[r2SCAN meta-GGA] Ti5Nb2Au (space group I4/mmm), 197Au Mössbauer spectrum: quadrupole splitting (Au) = 0.02 mm/s
[r2SCAN meta-GGA] BaHfIr (space group P4/nmm), 193Ir Mössbauer spectrum: quadrupole splitting (Ir) = 0.37 mm/s, field gradient Vzz (Ir) = 2.43 ×10²¹ V/m², field gradient's asymmetry (Ir) = 0.00
[r2SCAN meta-GGA] AlZnIrCa (space group #36), Ir-193 Moessbauer spectrometry: quadrupole splitting (Ir) = -0.80 mm/s, field gradient Vzz (Ir) = -4.97 ×10²¹ V/m², field gradient's asymmetry (Ir) = 0.55
[r²SCAN+rVV10] Ir2CsSb2 (space group #139), Ir-193 Moessbauer spectrometry: quadrupole splitting (Ir) = 1.97 mm/s, field gradient Vzz (Ir) = 12.8 ×10²¹ V/m², field gradient's asymmetry (Ir) = 0.00
[r2SCAN meta-GGA] In2IrMg (space group #63), Ir-193 Moessbauer spectrometry: quadrupole splitting (Ir) = 1.28 mm/s, field gradient Vzz (Ir) = 7.53 ×10²¹ V/m², field gradient's asymmetry (Ir) = 0.81
[r2SCAN meta-GGA] Sr2Pd4AuGa3 (space group P-4m2), 197Au Mössbauer spectrum: quadrupole splitting (Au) = 0.65 mm/s, field gradient Vzz (Au) = 6.17 ×10²¹ V/m², field gradient's asymmetry (Au) = 0.00
[r2SCAN meta-GGA] Au4AgSr (space group #216), Au-197 Moessbauer spectrometry: quadrupole splitting (Au) = -2.88 mm/s, field gradient Vzz (Au) = -27.2 ×10²¹ V/m², field gradient's asymmetry (Au) = 0.00
[r2SCAN meta-GGA] AuNi3Ca2Ge4 (space group #115), Au-197 Moessbauer spectrometry: quadrupole splitting (Au) = 0.43 mm/s, field gradient Vzz (Au) = 4.05 ×10²¹ V/m², field gradient's asymmetry (Au) = 0.00
[r2SCAN meta-GGA] Ba2Ag2Au (space group Amm2), 197Au Mössbauer spectrum: quadrupole splitting (Au) = 2.61 mm/s, field gradient Vzz (Au) = 23.4 ×10²¹ V/m², field gradient's asymmetry (Au) = 0.56
[r²SCAN+rVV10] PdIrSr6 (space group #12), Ir-193 Moessbauer spectrometry: quadrupole splitting (Ir) = 0.27 mm/s, field gradient Vzz (Ir) = 1.59 ×10²¹ V/m², field gradient's asymmetry (Ir) = 0.72
[r2SCAN meta-GGA] IrTiZr (space group #62), Ir-193 Moessbauer spectrometry: quadrupole splitting (Ir) = 3.28 mm/s, field gradient Vzz (Ir) = 21.2 ×10²¹ V/m², field gradient's asymmetry (Ir) = 0.09
[r2SCAN meta-GGA] IrNi5Fe2 (space group #55), Ir-193 Moessbauer spectrometry: quadrupole splitting (Ir) = 0.73 mm/s, field gradient Vzz (Ir) = 4.22 ×10²¹ V/m², field gradient's asymmetry (Ir) = 0.87
[r2SCAN meta-GGA] AuAcSbH (space group #156), Au-197 Moessbauer spectrometry: quadrupole splitting (Au) = -1.21 mm/s, field gradient Vzz (Au) = -11.4 ×10²¹ V/m², field gradient's asymmetry (Au) = 0.00
[r2SCAN meta-GGA] Ir2TaZr (space group #51), Ir-193 Moessbauer spectrometry: quadrupole splitting (Ir) = 2.33 mm/s, field gradient Vzz (Ir) = 14.3 ×10²¹ V/m², field gradient's asymmetry (Ir) = 0.58
[r2SCAN meta-GGA] AuPtBa3 (space group #12), Au-197 Moessbauer spectrometry: quadrupole splitting (Au) = -0.63 mm/s, field gradient Vzz (Au) = -5.91 ×10²¹ V/m², field gradient's asymmetry (Au) = 0.02
[r2SCAN meta-GGA] AuIr2Mg4 (space group #139), Ir-193 Moessbauer spectrometry: quadrupole splitting (Ir) = -4.55 mm/s, field gradient Vzz (Ir) = -29.5 ×10²¹ V/m², field gradient's asymmetry (Ir) = 0.12